C2CuNa [P4/mmm], +1% uniaxial strain along [100]; DFT (r2SCAN); cell volume per atom: 17 A^3/atom
At2Cl2Cs2Pb [I4/mmm], -1% uniaxial strain along [110]; PET-MAD-S 1.6 (machine-learned potential); cell volume per atom: 45 A^3/atom